Crystal & Case & Functional & Remark & Initial-state gallium 1s core-electron binding energy minus its mean value in the film without defects [eV] & Ga 1s BE shift (initial state only, same atom, defective minus pristine) [eV] \\
\hline
amorphous InGaZnO4 of low density (5.53 g/cm³) & Ga atom (bonded to 5 O; 3.90 Å from the defect) at interstitial H (charge -1; as a hydroxyl; nearest metals In at 2.5 Å, In at 2.7 Å, Ga at 2.9 Å, In at 3.0 Å and Ga at 3.0 Å) & DFT-r2SCAN & not checked against measurements; a learned potential made the glass; it may ionize in a larger cell; metals trap two of the electrons, and in HSE06 such forms are almost never as stable as charge +1; without the cell's charged background, about 0.2 eV higher per unit of positive charge; with the core hole its sign may differ & 0.00 & 0.10 \\
amorphous In-Ga-Zn oxide (In:Ga:Zn = 4:2:3) & Ga atom (bonded to 4 O and 1 H; to 5 O without the defect; 1.98 Å from the defect) at an O vacancy holding one H (charge +1; as H on metal; the missing O was bonded to 2 In and 2 Ga; nearest metals Ga at 1.8 Å, Ga at 2.1 Å, In at 2.5 Å, In at 2.5 Å and Zn at 3.2 Å) & DFT-r2SCAN & not checked against measurements; a learned potential made the glass; without the cell's charged background, about 0.2 eV higher per unit of positive charge; with the core hole its sign may differ & 0.60 & 0.33 \\
amorphous In-Ga-Zn oxide (In:Ga:Zn = 2:1:1) & Ga atom (bonded to 4 O; 3.12 Å from the defect) at interstitial H (charge -1; as H on metal; nearest metals Ga at 1.7 Å, Ga at 1.7 Å, Ga at 2.8 Å, Ga at 3.1 Å and Zn at 3.3 Å) & DFT-r2SCAN & not checked against measurements; a learned potential made the glass; usually not the lowest form at this charge; without the cell's charged background, about 0.2 eV higher per unit of positive charge; with the core hole its sign may differ & 0.07 & -0.49 \\
amorphous In-Ga-Zn oxide (In:Ga:Zn = 1:3:6) & Ga atom (bonded to 4 O; 3.94 Å from the defect) at an O vacancy holding two H (charge 0; as two H on metals; the missing O was bonded to 1 Ga and 3 Zn; nearest metals Ga at 1.9 Å, Zn at 2.0 Å, Zn at 2.0 Å, Zn at 2.3 Å and Ga at 3.4 Å) & DFT-r2SCAN & not checked against measurements; a learned potential made the glass; with the core hole its sign may differ & 0.13 & 0.03 \\
a-InGaZnO (In:Ga:Zn = 1:4:1) & Ga atom (bonded to 4 O; 3.33 Å from the defect) at an O vacancy holding one H (charge -1; as H on metal; the missing O was bonded to 1 In and 2 Ga; nearest metals Ga at 1.7 Å, In at 1.8 Å, Ga at 2.3 Å, Ga at 3.2 Å and Ga at 3.3 Å) & DFT-r2SCAN & not checked against measurements; a learned potential made the glass; metals trap two of the electrons, and in HSE06 such forms are almost never as stable as charge +1; without the cell's charged background, about 0.2 eV higher per unit of positive charge; with the core hole its sign may differ & 0.07 & 0.17 \\
amorphous gallium-zinc oxide (1:1 Ga:Zn) & Ga atom (bonded to 5 O; 2.35 Å from the defect) at interstitial H (charge +1; as a hydroxyl; nearest metals Ga at 2.3 Å, Zn at 2.3 Å, Ga at 2.4 Å, Ga at 2.6 Å and Zn at 2.8 Å) & DFT-r2SCAN & not checked against measurements; a learned potential made the glass; without the cell's charged background, about 0.2 eV higher per unit of positive charge; with the core hole its sign may differ & 0.11 & 0.23 \\
amorphous Ga₂O₃ & Ga atom (bonded to 4 O; to 5 O without the defect; 1.97 Å from the defect) at an O vacancy (charge +2; the missing O was bonded to 3 Ga; nearest metals Ga at 1.7 Å, Ga at 2.0 Å, Ga at 2.0 Å, Ga at 3.0 Å and Ga at 3.5 Å) & DFT-r2SCAN & not checked against measurements; a learned potential made the glass; includes a lasting rearrangement of the glass; without the cell's charged background, about 0.2 eV higher per unit of positive charge; with the core hole its sign may differ & 0.34 & 0.26 \\
a-InGaZnO (In:Ga:Zn = 5:1:3) & Ga atom (bonded to 4 O; 3.66 Å from the defect) at interstitial H (charge +1; as a hydroxyl; nearest metals Zn at 2.3 Å, In at 2.6 Å, In at 2.7 Å, In at 2.7 Å and Zn at 3.0 Å) & DFT-r2SCAN & not checked against measurements; a learned potential made the glass; without the cell's charged background, about 0.2 eV higher per unit of positive charge; with the core hole its sign may differ & 0.48 & 0.11 \\
a-InGaZnO (In:Ga:Zn = 1:1:2) & Ga atom (bonded to 4 O; 3.76 Å from the defect) at an O vacancy (charge 0; the missing O was bonded to 1 In, 1 Ga and 2 Zn; nearest metals In at 1.5 Å, Zn at 2.2 Å, Zn at 2.3 Å, Ga at 2.7 Å and Zn at 3.5 Å) & DFT-r2SCAN & not checked against measurements; a learned potential made the glass; with the core hole its sign may differ & -0.49 & -0.18 \\
amorphous indium-gallium oxide (1:2 In:Ga) & Ga atom (bonded to 5 O; to 6 O without the defect; 2.42 Å from the defect) at an O vacancy holding one H (charge +1; as H on metal; the missing O was bonded to 1 In and 3 Ga; nearest metals Ga at 2.1 Å, Ga at 2.1 Å, In at 2.2 Å, Ga at 2.4 Å and Ga at 3.2 Å) & DFT-r2SCAN & not checked against measurements; a learned potential made the glass; without the cell's charged background, about 0.2 eV higher per unit of positive charge; with the core hole its sign may differ & 0.34 & 0.28 \\
amorphous indium-gallium oxide (1:5 In:Ga) & Ga atom (bonded to 5 O; 3.59 Å from the defect) at an O vacancy holding one H (charge +1; as H on metal; the missing O was bonded to 3 Ga; nearest metals Ga at 1.9 Å, Ga at 2.1 Å, Ga at 2.3 Å, In at 3.0 Å and Ga at 3.4 Å) & DFT-r2SCAN & not checked against measurements; a learned potential made the glass; without the cell's charged background, about 0.2 eV higher per unit of positive charge; with the core hole its sign may differ & 0.33 & -0.02 \\
amorphous gallium-zinc oxide (2:1 Ga:Zn) & Ga atom (bonded to 4 O; 3.38 Å from the defect) at an O vacancy (charge +2; the missing O was bonded to 2 Ga and 2 Zn; nearest metals Ga at 1.8 Å, Zn at 2.3 Å, Zn at 2.6 Å, Ga at 2.6 Å and Zn at 3.0 Å) & DFT-r2SCAN & not checked against measurements; a learned potential made the glass; includes a lasting rearrangement of the glass; without the cell's charged background, about 0.2 eV higher per unit of positive charge; with the core hole its sign may differ & 0.39 & 0.14 \\